| Crystal | System | Theory | Remark | Result |
|---|---|---|---|---|
| amorphous SiO2 film surface with an areal OH density of 4.1/nm² | reaction O-H* + Ru(dmpd)2 → O-Ru(dmpd)* + Hdmpd (Ru(dmpd)2 = bis(2,4-dimethylpentadienyl)ruthenium) at a full inhibitor layer of (dimethylamino)trimethylsilane (bound by SiMe3(NMe2) + H* → SiC3H9* + C2H7N; 2.8 per nm²), less one molecule per cell,, in-plane cell area 1.45 nm², pressure of the gas 10 Pa | transition-state theory on rev-vdW-DF2//r2SCAN+rVV10 | not checked against measurements; one patch of a glass that a learned potential made; the slab has a lower form; with estimated vibrations | log10 of the net rate per site in s⁻¹, ignoring competing reactions (150 °C) -10.8; log10 of the net rate per site in s⁻¹, ignoring competing reactions (250 °C) -9.0; log10 of the net rate per site in s⁻¹, ignoring competing reactions (350 °C) -7.7 |
| amorphous HfO2 with 6.7 OH per nm² | reaction Hf(MeCp)2Me2 → Hf(MeCp)2Me* + Me* (Hf(MeCp)2Me2 = dimethylbis(methylcyclopentadienyl)hafnium), 1.19 nm² cell, gas at 10 Pa | transition-state theory on rev-vdW-DF2//r2SCAN+rVV10 | this method missed its lab check on sticking probabilities; a lower path may exist; crowded by its periodic images; one patch of a glass that a learned potential made; other bonds change too; the product can fall back, so it assumes a further step that takes 1 s; with estimated vibrations | log10 of the net rate per site in s⁻¹, ignoring competing reactions (150 °C) -7.9; log10 of the net rate per site in s⁻¹, ignoring competing reactions (250 °C) -8.8; log10 of the net rate per site in s⁻¹, ignoring competing reactions (350 °C) -9.9; log10 of the net rate per site in s⁻¹, ignoring competing reactions (450 °C) -10.7 |
| amorphous Al2O3 film surface with an areal OH density of 7.2/nm² | reaction CF3COOH → C2O2F3* + H*, in-plane cell area 1.11 nm², pressure of the gas 10 Pa | transition-state theory on ωB97M-V//r2SCAN+rVV10 | r2SCAN+rVV10 missed its lab check on sticking probabilities; no saddle was found; one patch of a glass that a learned potential made; the product can fall back, so it assumes a further step that takes 1 s; the slab has a lower form | log10 of the net rate per site in s⁻¹, ignoring competing reactions (150 °C) 4.4; log10 of the net rate per site in s⁻¹, ignoring competing reactions (250 °C) 1.8; log10 of the net rate per site in s⁻¹, ignoring competing reactions (350 °C) -0.8; log10 of the net rate per site in s⁻¹, ignoring competing reactions (450 °C) -2.6 |
| amorphous Si3N4 with 4.3×10¹⁴ cm⁻² NH2 and 4.3×10¹⁴ cm⁻² NH | reaction N-[C2H6ClSi]* + Ru(EtCp)2 → N-Ru(EtCp)* + [C2H6ClSi]EtCp (Ru(EtCp)2 = bis(ethylcyclopentadienyl)ruthenium) at a full inhibitor layer of dichlorodimethylsilane (bound by SiMe2Cl2 + H* → SiC2H6Cl* + HCl; 2.6 per nm²), in-plane cell area 1.16 nm², pressure of the gas 10 Pa | transition-state theory on rev-vdW-DF2//r2SCAN+rVV10 | not checked against measurements; from a constrained structure, not a true saddle; its edge-sharing tetrahedra may be unusually reactive; one patch of a glass that a learned potential made; the final products' energy is unknown; the slab has a lower form; with estimated vibrations | log10 of the net rate per site in s⁻¹, ignoring competing reactions (150 °C) -66.2; log10 of the net rate per site in s⁻¹, ignoring competing reactions (250 °C) -53.8; log10 of the net rate per site in s⁻¹, ignoring competing reactions (350 °C) -45.4 |
| bare W(110) slab | reaction [C6H5N]H* + Ta(NMe2)5 → [C6H5N]Ta(NMe2)4* + HNMe2 (Ta(NMe2)5 = pentakis(dimethylamido)tantalum) at a full inhibitor layer of aniline (bound by aniline → C6H6N* + ½ H2; 2.0 per nm²), in-plane cell area 1.48 nm², pressure of the gas 10 Pa | transition-state theory on rev-vdW-DF2//r2SCAN+rVV10 | not checked against measurements; an unconfirmed saddle; with estimated vibrations | log10 of the net rate per site in s⁻¹, ignoring competing reactions (150 °C) -3.7; log10 of the net rate per site in s⁻¹, ignoring competing reactions (250 °C) -4.2; log10 of the net rate per site in s⁻¹, ignoring competing reactions (350 °C) -4.5 |
| bare Ru(0001) slab | reaction [C2H3O2]* + HfCp(OMe)3 → OMe* + [C2H3O2]Hf(C5H5)(OMe)2* (HfCp(OMe)3 = (cyclopentadienyl)trimethoxohafnium) at a full inhibitor layer of acetic acid (bound by AcOH → C2H3O2* + ½ H2; 7.6 per nm²), less one molecule per cell,, in-plane cell area 1.57 nm², pressure of the gas 10 Pa | transition-state theory on optB88-vdW//r2SCAN+rVV10 | not checked against measurements; from a constrained structure, not a true saddle; the product can fall back, so it assumes a further step that takes 1 s; with estimated vibrations | log10 of the net rate per site in s⁻¹, ignoring competing reactions (150 °C) -16.4; log10 of the net rate per site in s⁻¹, ignoring competing reactions (250 °C) -17.1; log10 of the net rate per site in s⁻¹, ignoring competing reactions (350 °C) -17.4 |
| pristine TiN(100) | reaction [C2H3O2]* + Ru(PhEt)(Et-chd) → [C2H3O2]Ru(PhEt)* + Et-chd (Ru(PhEt)(Et-chd) = (1-ethyl-1,4-cyclohexadiene)(ethylbenzene)ruthenium) at a full inhibitor layer of acetic acid (bound by AcOH → C2H3O2* + ½ H2; 5.6 per nm²), in-plane cell area 1.78 nm², pressure of the gas 10 Pa | transition-state theory on r2SCAN+rVV10 | not checked against measurements; from a constrained structure, not a true saddle; its electronic state is in doubt; the final products' energy is unknown; with estimated vibrations | log10 of the net rate per site in s⁻¹, ignoring competing reactions (150 °C) -56.6; log10 of the net rate per site in s⁻¹, ignoring competing reactions (250 °C) -46.0; log10 of the net rate per site in s⁻¹, ignoring competing reactions (350 °C) -38.8 |